{"formula": "Ca7AgPt24O48", "sg": "Cmmm, orthorhombic", "xc": "DFT (r2SCAN)", "formation energy [eV atom⁻¹]": -1.16}
{"formula": "NaSn2Se3 (131) surface", "sg": "C2/m, monoclinic", "xc": "r2SCAN+rVV10", "E_vac − EF [eV]": 4.59}
{"formula": "AgCuInGaTe4", "sg": "I-4", "xc": "derived from HSE06, and from the study of doping limits (r2SCAN+rVV10, against HSE06's band edges)", "energy difference between the n-type and p-type doping limits [eV]": 0.80}
{"formula": "Au2Sn3", "sg": "P63/mmc, hexagonal", "xc": "a learned potential, on slabs that it relaxed and DFT didn't", "average surface energy of the equilibrium crystal shape from slabs relaxed with a machine-learned potential rather than DFT [J m-2]": 0.791, "relative area of the predominant {hkl} family on the equilibrium crystal shape (ECS), from MLIP-optimized slabs without DFT reoptimization [%]": 21, "flatness of the equilibrium crystal shape from slabs relaxed with a machine-learning potential rather than DFT": 1, "equilibrium crystal shape (ECS) elongation from MLFF-relaxed slabs without DFT relaxation": 1.13, "Wulff shape sphericity (MLIP-relaxed slabs, no DFT relaxation)": 0.98}
{"formula": "Bi4SeS5", "sg": "C2/m", "case": "(001) surface", "xc": "RPBE", "remark": "relaxed again to a volume 14% larger than its try's", "E_ads(H) from RPBE [eV]": 0.22}
{"formula": "Sr4Ta2Nb4O13", "sg": "I4/mmm, tetragonal", "case": "nonmagnetic calculation", "xc": "DFT (r2SCAN)", "formation energy [eV atom⁻¹]": -2.90}
{"formula": "V3SeCl7", "sg": "P63mc", "case": "(0001) surface", "xc": "DFT (r2SCAN)", "γ_surf [J m-2]": 0.03}
{"formula": "HoRh4Si2 (011) surface", "sg": "Pnma, orthorhombic", "xc": "DFT (r2SCAN)", "E_vac − EF [eV]": 4.16}
{"formula": "ZnAlSbS", "sg": "R3m, rhombohedral", "xc": "r2SCAN+rVV10", "K0 [GPa]": 60}
{"formula": "KBaAsO4 (101) surface", "sg": "Pnma, orthorhombic", "xc": "r2SCAN+rVV10", "γ_surf [J m-2]": 0.65}
{"formula": "Co15Sn(CO3)16", "sg": "R-3, rhombohedral", "case": "element: Co", "xc": "PBEsol+U+V (U and V by linear response)", "maximum local magnetic moment (PBEsol+U+V) [μ_B]": 2.66}
{"formula": "Zr4PdCu3", "sg": "Cm, monoclinic", "xc": "DFT (r2SCAN)", "mass density [g/cc]": 7.72, "energy relative to competing phases [meV per atom]": 30, "E_coh [eV atom⁻¹]": 5.09, "density of states at the Fermi level [per eV per atom]": 0.71}